First-principles data

[PBEsol + a Boltzmann size-effect model] B19 MoRh (Pmma), (111) top surface, current along [1-10], single crystal with fully diffuse surfaces (remark: not checked against measurements; its bulk resistivity comes from a calculation that missed its lab check; the lattice has imaginary phonons at 295 K in one or more functionals): thin-film resistivity at 295 K (5 nm thick) = 18.2 μΩ cm, thin-film resistivity at 295 K (10 nm thick) = 14.5 μΩ cm, thin-film resistivity at 295 K (20 nm thick) = 12.6 μΩ cm
[rev-vdW-DF2] HCN(a) → CH(a) + N(a) on the Cu(111) facet (remark: this method missed its lab check): activation barrier from the adsorbed reactant = 2.30 eV, energy of the transition state relative to the gas-phase reactant = 1.94 eV
[r2SCAN] InGaZnO4 (P2/m), Zn on Ga's site next to a vacancy of O, Ga and Zn ordered in rows, charge -1, on the O site with 2 Ga at 1.88 to 2.15 Å and 2 Zn at 1.97 Å: Bader charge of O (mean over 2 atoms 3.2 Å from the defect's centre) = -1.30 e, Bader charge of O (mean over 4 atoms 3.3 Å from the defect's centre) = -1.29 e, Bader charge of Ga (mean over 2 atoms 3.4 Å from the defect's centre) = 1.91 e, Bader charge of Zn (mean over 2 atoms 3.5 Å from the defect's centre) = 1.34 e, Bader charge of O (mean over 2 atoms 4.0 Å from the defect's centre) = -1.31 e, Bader charge of O (one atom 4.1 Å from the defect's centre) = -1.30 e
[r2SCAN+rVV10] clean Si(001)-2×1, reaction SiH4(g) → SiH3* + H* (dissociative adsorption) at facing atoms of two dimer rows (bare Si and bare Si), 2.36 nm² cell (remark: a state with two lone dangling bonds may have a lower, spin-polarized form): zero-point correction to the reaction energy (from the separated reactants to the product) = 0.06 eV
[HSE06 (partly with r2SCAN force constants) + T-matrix and Boltzmann transport] zinc-blende BP (F-43m), O on P's site, charge -1, O relaxed off the site, no free-carrier scattering, 1e20 defects/cm³ (remark: the same calculation in r2SCAN missed its lab check on dopants that give free carriers; from a small supercell, whose images affect the defect strongly): lattice thermal conductivity at 300 K (free paths limited by boundaries to 20 nm) = 25.5 W/(m K), lattice thermal conductivity at 300 K (free paths limited by boundaries to 100 nm) = 51.3 W/(m K), lattice thermal conductivity at 300 K (free paths limited by boundaries to 1000 nm) = 83.1 W/(m K)
[PBEsol on rescaled r2SCAN geometries] added oxygen atom in amorphous MoN, in one cell, at the most stable site, with nearby atoms Mo 2.10, Mo 2.12, Mo 2.21, Mo 2.25, Mo 2.37 Å away, without zero-point energy (remark: not checked against measurements; a most stable site has a host atom moved to another place, and a lower one may have been missed; a learned potential made the glass): solution energy at the most stable site (per atom, from triplet O2 gas) = -3.10 eV
[r2SCAN] (Ga, Nb) co-doped monoclinic ZrO2 (P21/c) with 12.5% Ga and 12.5% Nb on the cation sites, stress-free, one quasi-random Zr24Ga4Nb4O64 cell (remark: not checked against measurements): shortest edge of the pseudocubic cell = 5.101 Å, middle edge of the pseudocubic cell = 5.120 Å, longest edge of the pseudocubic cell = 5.349 Å
[r2SCAN] wurtzite Al0.67Sc0.33N with Ti on 12.5% of the cation sites and compensating vacancies on 4.17% of the cation sites, stress-free, one quasi-random Al24Sc16Ti6N48 cell, single domain (remark: not checked against measurements): piezoelectric constant e33 = 3.39 C/m², piezoelectric constant e31 = -0.59 C/m², piezoelectric constant e15 = -0.10 C/m², piezoelectric constant e31,f of a clamped film = -3.57 C/m²